Simulation summary

Task: estimate the r2SCAN+rVV10 result for the band of the umbrella of CH3 bonded to Si (mixed with the Si-C stretch of CH3 bonded to Si; 8 modes per cell) on α-cristobalite SiO2(101) with 4.9 Si-CH3 per nm² (cell covering 1.6 square nanometres) (remark: not checked against measurements).
Answer: infrared intensity per cell for polarization perpendicular to the surface 170 km/mol

Q: What does rev-vdW-DF2 give for the band of the wag of SiH2 bonded to two Si (mixed with the bend of SiH bonded to Cl and two Si; one mode per cell) at the reacting site before the step Cl* + H* → HCl(g) (with both atoms from the first of two neighbouring top atoms that aren't dimerised (SiH-Cl and SiH-H); each site atom also has an outer H) on otherwise H-passivated Si(001)-(2×1) surface (cell covering 2.4 square nanometres) (remark: not checked against measurements)?
A: The infrared intensity per cell for polarization perpendicular to the surface is 0.0 km/mol.